Relaxed structures from a DFT study of the Ga vacancy at the Ga core of the 30° Shockley partial in GaSb (F-43m)

They can include metastable forms and reference structures, such as a clean host or a free molecule. Learned potentials proposed many of the starting structures, and made any amorphous part.

The defect in the dipole's cell (Ga287Sb288, charge -3), relaxed in r2SCAN:
575
Lattice="23.1983 -21.2788 1.0439 21.9976 21.2788 -0.9209 0 0 17.3492" pbc="T T T"
Sb 13.517 10.185 -0.388
Ga 31.081 11.058 -0.307
Sb 18.607 6.637 -0.186
Ga 28.635 7.501 -0.207
Sb 21.087 10.169 -0.173
Sb 28.596 10.153 -0.222
Ga 23.592 11.048 -0.167
Ga 16.039 11.064 -0.248
Sb 16.064 13.728 -0.231
Ga 18.584 14.607 -0.151
Ga 26.091 14.589 -0.168
Sb 23.724 3.083 -0.051
Ga 18.678 3.983 -0.099
Ga 26.219 3.965 -0.077
Sb 26.14 6.62 -0.149
Ga 21.116 7.513 -0.149
Sb 23.591 13.704 -0.139
Sb 26.118 17.244 -0.094
Sb 18.642 17.265 -0.069
Ga 21.164 18.154 -0.04
Sb 21.36 -0.449 0.097
Sb 29.066 -0.42 0.106
Ga 16.462 0.45 0.083
Ga 23.854 0.43 0.086
Sb 19.012 -3.985 0.238
Ga 21.507 -3.1 0.208
Sb 14.019 -0.485 0.178
Ga 31.637 0.465 0.156
Ga 14.04 -3.143 0.322
Ga 29.097 -3.075 0.294
Sb 31.698 -7.496 0.432
Ga 11.61 -6.822 0.502
Ga 34.205 -6.525 0.54
Sb 11.626 -4.21 0.512
Sb 34.253 -3.848 0.474
Sb 9.081 -7.587 0.64
Ga 6.606 -3.131 0.768
Ga 36.815 -2.917 0.854
Sb 6.641 -0.456 0.925
Ga 4.202 0.477 1.028
Sb 36.661 -0.26 1.13
Sb 44.568 -0.459 1.168
Ga 42.082 0.438 1.226
Sb 4.551 3.117 1.268
Ga 7.108 3.982 1.339
Ga 37.213 4.068 1.549
Sb 7.177 6.644 1.46
Sb 37.352 6.702 1.627
Ga 9.716 7.504 1.681
Sb 34.893 2.868 1.777
Sb 12.367 3.039 1.842
Ga 32.381 7.548 1.808
Sb 32.347 10.191 1.833
Ga 12.254 11.108 1.753
Sb 14.81 6.634 1.871
Sb 29.9 6.629 1.948
Sb 17.31 10.18 1.934
Sb 10.361 -0.669 2.013
Ga 14.866 3.973 1.981
Ga 29.973 3.97 2.008
Sb 22.379 6.625 2.028
Ga 17.326 7.519 1.967
Ga 24.881 7.502 2.018
Sb 24.845 10.157 1.997
Ga 27.343 11.036 1.954
Ga 19.824 11.057 1.993
Sb 19.837 13.715 2.018
Sb 27.333 13.687 1.98
Ga 22.347 14.597 2.04
Sb 19.954 3.091 2.091
Sb 27.486 3.083 2.09
Ga 22.454 3.97 2.103
Sb 22.396 17.254 2.119
Ga 24.903 18.15 2.103
Sb 25.167 -0.452 2.241
Ga 27.671 0.427 2.206
Sb 20.248 -18.17 2.345
Ga 22.747 -17.27 2.317
Sb 17.62 -0.449 2.309
Ga 12.735 0.439 2.295
Ga 20.108 0.442 2.264
Sb 22.827 -14.613 2.409
Ga 25.338 -13.726 2.422
Ga 22.837 -6.638 2.441
Sb 22.784 -3.984 2.381
Ga 17.758 -3.102 2.408
Ga 25.289 -3.105 2.388
Sb 33.043 -0.256 2.366
Ga 17.841 -13.706 2.471
Sb 17.855 -11.057 2.511
Sb 25.37 -11.067 2.46
Ga 20.351 -10.172 2.462
Ga 27.886 -10.181 2.51
Sb 20.335 -7.52 2.456
Sb 27.891 -7.52 2.493
Ga 15.317 -6.661 2.541
Sb 15.277 -4.01 2.497
Sb 30.399 -3.954 2.486
Ga 32.879 -2.905 2.546
Ga 30.407 -6.614 2.575
Ga 10.336 -3.256 2.62
Sb 32.941 -11.095 2.675
Ga 12.85 -10.219 2.655
Sb 12.835 -7.577 2.694
Sb 35.469 -7.492 2.736
Ga 7.827 -6.715 2.824
Sb 7.842 -4.073 2.882
Ga 37.993 -6.622 2.961
Sb 38.034 -3.959 3.016
Ga 8.095 0.457 2.986
Ga 40.571 -3.104 3.142
Sb 3.039 -0.462 3.203
Ga 38.197 0.478 3.212
Sb 40.709 -0.433 3.329
Ga 0.564 0.452 3.259
Sb 8.421 3.073 3.494
Sb 38.497 3.128 3.653
Ga 33.658 4.051 3.796
Ga 36.107 7.55 3.818
Ga 10.992 3.88 3.938
Sb 10.992 6.573 3.882
Sb 13.517 10.184 3.948
Sb 33.614 6.69 3.965
Ga 13.511 7.504 4.012
Ga 31.096 11.053 4.02
Ga 28.642 7.512 4.117
Sb 28.602 10.165 4.112
Ga 16.035 11.075 4.088
Sb 16.051 13.744 4.099
Ga 31.346 0.412 4.248
Sb 16.159 3.091 4.192
Sb 31.211 3.091 4.181
Ga 18.672 3.972 4.241
Ga 26.217 3.966 4.247
Sb 18.601 6.63 4.152
Sb 26.148 6.622 4.182
Ga 21.111 7.509 4.188
Sb 21.088 10.167 4.162
Ga 23.595 11.049 4.169
Sb 23.604 13.707 4.195
Ga 18.573 14.612 4.183
Ga 26.107 14.593 4.166
Sb 26.155 17.253 4.239
Sb 23.726 3.085 4.279
Sb 18.626 17.272 4.26
Ga 21.145 18.158 4.296
Sb 21.408 -0.452 4.417
Sb 28.863 -0.458 4.431
Ga 16.299 0.447 4.449
Ga 23.896 0.433 4.396
Sb 23.983 -18.165 4.475
Ga 18.995 -17.276 4.528
Ga 26.504 -17.267 4.492
Ga 21.517 -3.104 4.541
Sb 19.071 -14.616 4.62
Sb 26.589 -14.611 4.592
Ga 21.571 -13.726 4.586
Sb 21.596 -11.068 4.626
Ga 24.103 -10.185 4.626
Sb 24.092 -7.529 4.617
Ga 26.604 -6.65 4.646
Ga 19.077 -6.645 4.628
Sb 19.024 -3.993 4.572
Sb 26.558 -3.995 4.58
Ga 29.071 -3.107 4.612
Sb 13.802 -0.482 4.568
Ga 29.115 -13.73 4.663
Sb 29.154 -11.066 4.69
Ga 16.601 -10.187 4.692
Sb 16.584 -7.538 4.693
Ga 14.015 -3.126 4.663
Sb 14.115 -11.093 4.788
Ga 31.68 -10.179 4.819
Sb 31.695 -7.504 4.767
Ga 11.547 -6.648 4.849
Sb 34.217 -3.892 4.763
Ga 34.215 -6.57 4.879
Sb 11.525 -3.98 4.865
Sb 9.074 -7.578 4.975
Ga 6.667 -3.144 5.097
Ga 36.765 -3.098 5.204
Sb 6.909 -0.48 5.202
Ga 4.408 0.45 5.319
Sb 44.448 -0.451 5.501
Sb 37.086 -0.435 5.507
Ga 41.948 0.452 5.543
Sb 4.58 3.107 5.595
Ga 7.122 3.975 5.661
Sb 7.188 6.641 5.786
Ga 37.35 4.052 5.881
Ga 34.803 0.7 5.99
Sb 37.351 6.695 5.972
Ga 9.723 7.5 6.015
Sb 34.828 3.295 6.077
Ga 12.255 11.097 6.094
Sb 12.33 3.024 6.195
Sb 14.801 6.621 6.213
Ga 32.369 7.545 6.153
Sb 32.345 10.189 6.174
Ga 14.847 3.953 6.327
Ga 29.942 3.987 6.322
Sb 29.886 6.64 6.287
Ga 17.319 7.512 6.303
Ga 24.883 7.499 6.35
Sb 17.309 10.175 6.264
Sb 24.844 10.153 6.333
Ga 27.342 11.03 6.292
Ga 19.824 11.054 6.325
Sb 19.84 13.714 6.343
Sb 27.328 13.68 6.323
Sb 19.96 3.089 6.426
Sb 27.463 3.085 6.429
Ga 22.459 3.968 6.438
Sb 22.382 6.622 6.362
Ga 22.351 14.599 6.368
Sb 22.405 17.257 6.439
Ga 24.911 18.158 6.422
Sb 17.651 -0.455 6.58
Sb 25.113 -0.46 6.6
Sb 32.551 -0.461 6.555
Ga 20.134 0.44 6.561
Ga 27.595 0.431 6.574
Sb 20.22 -18.169 6.682
Ga 22.731 -17.272 6.654
Sb 22.815 -14.615 6.745
Sb 22.773 -3.992 6.724
Ga 17.761 -3.107 6.732
Ga 25.276 -3.113 6.728
Ga 17.846 -13.711 6.808
Ga 25.328 -13.725 6.76
Sb 25.364 -11.067 6.797
Ga 20.348 -10.179 6.803
Ga 27.882 -10.188 6.85
Sb 20.327 -7.526 6.8
Sb 27.882 -7.528 6.83
Ga 22.829 -6.645 6.782
Sb 15.281 -4.016 6.816
Sb 30.369 -3.977 6.826
Ga 12.584 0.43 6.792
Sb 17.85 -11.061 6.852
Ga 15.322 -6.667 6.866
Ga 30.402 -6.639 6.913
Ga 32.904 -3.095 6.902
Sb 32.942 -11.1 7.012
Ga 12.848 -10.224 6.954
Sb 12.838 -7.584 6.958
Sb 35.47 -7.504 7.085
Ga 10.308 -3.252 7.143
Ga 7.821 -6.726 7.167
Ga 37.995 -6.636 7.313
Sb 7.819 -4.087 7.254
Sb 38.029 -3.968 7.4
Sb 3.076 -0.45 7.449
Ga 40.574 -3.112 7.486
Ga 0.591 0.454 7.513
Ga 7.934 0.48 7.488
Sb 40.712 -0.444 7.726
Sb 10.293 -0.663 7.759
Ga 38.212 0.489 7.829
Sb 8.385 3.09 7.847
Sb 38.492 3.14 8.055
Sb 10.985 6.577 8.224
Ga 36.107 7.566 8.17
Ga 10.972 3.888 8.288
Ga 33.611 4.046 8.337
Sb 33.612 6.693 8.316
Sb 13.519 10.18 8.288
Ga 13.506 7.502 8.352
Ga 16.041 11.061 8.422
Ga 31.082 11.054 8.353
Sb 16.068 13.727 8.435
Sb 16.18 3.086 8.526
Sb 31.161 3.12 8.515
Sb 18.61 6.635 8.486
Sb 26.137 6.62 8.524
Ga 21.119 7.511 8.524
Ga 28.631 7.503 8.466
Sb 21.088 10.167 8.498
Sb 28.595 10.155 8.453
Ga 23.594 11.046 8.506
Sb 23.593 13.703 8.531
Ga 18.59 14.602 8.515
Ga 26.092 14.587 8.503
Sb 23.719 3.081 8.623
Ga 18.681 3.98 8.575
Ga 26.212 3.966 8.596
Sb 26.119 17.243 8.576
Sb 18.65 17.261 8.59
Ga 21.171 18.155 8.625
Ga 31.322 0.478 8.707
Sb 23.99 -18.166 8.798
Ga 26.512 -17.27 8.814
Sb 21.354 -0.452 8.77
Sb 28.858 -0.459 8.755
Ga 16.468 0.449 8.759
Ga 23.846 0.428 8.755
Ga 19.002 -17.274 8.878
Sb 26.592 -14.613 8.919
Ga 21.571 -13.729 8.927
Sb 19.009 -3.989 8.913
Sb 26.553 -3.995 8.917
Ga 21.504 -3.104 8.882
Sb 14.023 -0.485 8.854
Sb 19.068 -14.615 8.965
Ga 29.121 -13.742 8.995
Sb 21.597 -11.072 8.965
Sb 29.155 -11.075 9.027
Ga 16.592 -10.187 9.033
Ga 24.104 -10.188 8.966
Sb 16.568 -7.536 9.035
Sb 24.094 -7.531 8.955
Ga 26.605 -6.651 8.985
Ga 19.063 -6.643 8.969
Ga 14.041 -3.144 8.996
Ga 29.065 -3.111 8.964
Sb 14.093 -11.064 9.126
Sb 31.69 -7.509 9.111
Ga 31.68 -10.185 9.158
Ga 11.61 -6.824 9.177
Ga 34.212 -6.58 9.224
Sb 11.628 -4.211 9.188
Sb 34.231 -3.899 9.15
Sb 9.082 -7.591 9.309
Ga 6.607 -3.132 9.439
Ga 36.777 -3.033 9.583
Sb 6.64 -0.457 9.591
Ga 4.201 0.477 9.687
Sb 44.568 -0.456 9.811
Ga 42.085 0.448 9.859
Sb 4.551 3.116 9.938
Sb 36.904 -0.379 10.007
Ga 7.108 3.98 10.013
Sb 7.177 6.643 10.134
Ga 37.308 4.057 10.277
Sb 37.349 6.696 10.32
Ga 9.716 7.5 10.357
Ga 12.257 11.095 10.432
Sb 12.368 3.038 10.518
Sb 34.826 3.222 10.509
Sb 14.812 6.632 10.546
Ga 32.356 7.575 10.493
Sb 32.339 10.211 10.507
Sb 29.887 6.635 10.63
Ga 17.329 7.515 10.639
Sb 17.313 10.175 10.603
Ga 27.343 11.036 10.631
Sb 10.359 -0.669 10.687
Ga 14.868 3.971 10.656
Ga 29.953 3.979 10.721
Sb 22.38 6.624 10.704
Ga 24.883 7.501 10.696
Sb 24.845 10.156 10.673
Ga 19.827 11.054 10.664
Sb 19.841 13.712 10.686
Sb 27.331 13.687 10.655
Ga 22.35 14.597 10.71
Sb 19.956 3.091 10.769
Sb 27.469 3.086 10.774
Ga 22.457 3.968 10.783
Sb 22.399 17.254 10.787
Ga 24.905 18.151 10.772
Sb 25.127 -0.458 10.931
Sb 32.514 -0.438 10.895
Ga 20.118 0.442 10.947
Ga 27.612 0.432 10.918
Sb 20.247 -18.169 11.018
Ga 22.75 -17.271 10.986
Sb 17.627 -0.448 10.987
Ga 12.735 0.439 10.969
Sb 22.825 -14.615 11.082
Ga 25.337 -13.73 11.096
Sb 25.366 -11.072 11.135
Ga 20.349 -10.179 11.139
Sb 20.33 -7.525 11.132
Ga 22.832 -6.643 11.118
Sb 22.776 -3.99 11.059
Ga 17.759 -3.102 11.084
Ga 25.28 -3.111 11.071
Ga 17.844 -13.711 11.154
Sb 17.851 -11.061 11.188
Ga 27.882 -10.192 11.186
Sb 27.878 -7.532 11.169
Ga 15.317 -6.661 11.217
Sb 15.278 -4.009 11.172
Sb 30.354 -3.984 11.173
Ga 32.863 -3.061 11.245
Ga 12.851 -10.22 11.333
Ga 30.395 -6.643 11.256
Ga 10.335 -3.256 11.293
Sb 32.942 -11.099 11.352
Sb 12.836 -7.578 11.369
Sb 35.48 -7.506 11.423
Ga 34.816 0.71 11.364
Ga 7.827 -6.717 11.495
Ga 38.012 -6.65 11.641
Sb 7.84 -4.074 11.555
Sb 38.067 -3.99 11.721
Ga 8.089 0.456 11.659
Ga 40.611 -3.124 11.817
Sb 3.045 -0.461 11.862
Ga 0.573 0.454 11.912
Sb 40.882 -0.468 12.021
Ga 38.414 0.4 12.098
Sb 8.419 3.071 12.168
Sb 38.533 3.086 12.379
Ga 36.115 7.555 12.52
Ga 10.99 3.879 12.612
Sb 10.992 6.571 12.557
Sb 13.519 10.18 12.628
Ga 33.64 4.166 12.687
Sb 33.593 6.775 12.662
Ga 13.51 7.501 12.689
Ga 31.092 11.06 12.703
Sb 18.601 6.631 12.828
Ga 28.642 7.512 12.811
Sb 21.088 10.169 12.838
Sb 28.6 10.165 12.791
Ga 16.041 11.06 12.76
Ga 23.594 11.05 12.845
Sb 16.064 13.723 12.778
Ga 26.106 14.596 12.841
Sb 16.159 3.091 12.867
Sb 31.222 3.091 12.868
Ga 18.672 3.973 12.918
Ga 26.223 3.964 12.945
Sb 26.148 6.621 12.865
Ga 21.112 7.51 12.864
Sb 23.602 13.709 12.87
Ga 18.585 14.597 12.858
Sb 18.645 17.253 12.942
Sb 26.151 17.255 12.914
Sb 23.73 3.085 12.964
Ga 21.158 18.151 12.971
Sb 23.985 -18.163 13.145
Sb 28.834 -0.453 13.125
Sb 21.415 -0.449 13.107
Ga 16.3 0.447 13.124
Ga 23.906 0.434 13.107
Ga 31.31 0.412 13.097
Ga 19.012 -17.274 13.213
Ga 26.506 -17.267 13.162
Sb 19.025 -3.991 13.249
Ga 21.518 -3.102 13.221
Sb 13.802 -0.481 13.242
Sb 19.079 -14.616 13.301
Sb 26.591 -14.61 13.266
Ga 21.578 -13.726 13.263
Ga 29.117 -13.729 13.338
Sb 21.598 -11.068 13.303
Ga 24.105 -10.184 13.302
Sb 24.093 -7.528 13.293
Ga 19.079 -6.643 13.305
Ga 26.604 -6.649 13.325
Sb 26.555 -3.994 13.26
Ga 14.014 -3.124 13.338
Ga 29.066 -3.1 13.316
Sb 29.157 -11.064 13.366
Ga 16.605 -10.182 13.371
Sb 16.586 -7.534 13.369
Sb 31.703 -7.499 13.447
Sb 14.12 -11.088 13.466
Ga 31.684 -10.175 13.496
Ga 11.546 -6.645 13.522
Sb 11.523 -3.977 13.539
Sb 34.252 -3.873 13.467
Ga 34.224 -6.556 13.553
Sb 9.071 -7.572 13.651
Ga 6.664 -3.145 13.771
Ga 36.828 -3.069 13.896
Sb 6.901 -0.48 13.877
Ga 34.933 0.698 13.89
Ga 4.398 0.451 13.994
Sb 44.523 -0.46 14.181
Ga 42.055 0.453 14.243
Sb 37.242 -0.458 14.306
Sb 4.576 3.108 14.27
Ga 7.12 3.975 14.335
Sb 7.187 6.641 14.461
Ga 37.354 4.038 14.59
Sb 37.366 6.685 14.66
Ga 9.722 7.501 14.689
Sb 34.879 3.206 14.78
Ga 12.253 11.109 14.767
Sb 12.329 3.023 14.869
Sb 14.8 6.62 14.889
Ga 32.363 7.572 14.871
Sb 17.309 10.174 14.943
Sb 32.342 10.209 14.862
Ga 14.846 3.954 15.002
Ga 29.977 3.967 15.037
Sb 22.381 6.625 15.039
Sb 29.894 6.628 14.971
Ga 17.319 7.512 14.98
Ga 24.882 7.501 15.03
Sb 24.843 10.156 15.01
Ga 27.341 11.033 14.971
Ga 19.824 11.053 15.004
Sb 19.841 13.712 15.027
Sb 27.325 13.683 15
Ga 22.351 14.598 15.046
Sb 19.959 3.092 15.103
Sb 27.488 3.082 15.119
Ga 22.458 3.971 15.118
Sb 22.404 17.256 15.123
Ga 24.911 18.158 15.102
Sb 32.798 -0.355 15.194
Ga 20.131 0.443 15.243
Ga 22.744 -17.266 15.329
Sb 17.65 -0.453 15.257
Sb 25.16 -0.45 15.305
Ga 27.663 0.43 15.322
Sb 20.241 -18.163 15.366
Sb 22.825 -14.609 15.422
Ga 25.335 -13.718 15.435
Sb 22.781 -3.984 15.401
Ga 17.761 -3.105 15.408
Ga 25.285 -3.104 15.413
Ga 17.851 -13.706 15.488
Sb 17.857 -11.056 15.528
Sb 25.371 -11.06 15.472
Ga 20.353 -10.174 15.48
Ga 27.89 -10.176 15.525
Sb 20.333 -7.52 15.476
Sb 27.895 -7.514 15.505
Ga 15.323 -6.663 15.541
Ga 22.835 -6.638 15.46
Sb 15.281 -4.013 15.491
Sb 30.402 -3.945 15.505
Ga 12.58 0.43 15.465
Ga 12.848 -10.215 15.63
Sb 12.838 -7.577 15.631
Ga 30.414 -6.609 15.588
Ga 32.926 -3.002 15.578
Sb 32.943 -11.098 15.689
Sb 35.471 -7.491 15.765
Ga 7.819 -6.724 15.847
Ga 10.305 -3.25 15.818
Sb 7.816 -4.085 15.93
Ga 38.005 -6.649 15.984
Sb 38.049 -3.996 16.08
Sb 3.086 -0.451 16.139
Ga 40.587 -3.123 16.159
Ga 0.604 0.454 16.217
Ga 7.927 0.479 16.164
Sb 10.289 -0.661 16.434
Sb 40.828 -0.465 16.397
Sb 8.382 3.089 16.522
Ga 38.353 0.416 16.597
Sb 38.521 3.107 16.744
Ga 36.108 7.585 16.84
Sb 10.984 6.578 16.899
Ga 10.97 3.889 16.961
Sb 33.639 6.663 16.983
Ga 13.504 7.507 17.026
Ga 33.728 4.008 17.083
Sb 16.177 3.087 17.201
Sb 31.248 3.103 17.199
Sb 23.992 -18.163 17.479
Ga 26.513 -17.268 17.492
Ga 18.998 -17.267 17.557
Sb 19.082 -14.61 17.64
Sb 26.594 -14.61 17.595
Ga 21.578 -13.72 17.602
Sb 21.606 -11.063 17.64
Ga 24.112 -10.176 17.64
Sb 24.108 -7.519 17.63
Ga 19.066 -6.638 17.643
Sb 26.582 -3.974 17.59
Ga 29.123 -13.737 17.67
Sb 29.158 -11.069 17.701
Ga 16.596 -10.179 17.707
Sb 16.572 -7.53 17.708
Ga 26.621 -6.632 17.66
Sb 14.098 -11.05 17.795
Ga 31.681 -10.172 17.831
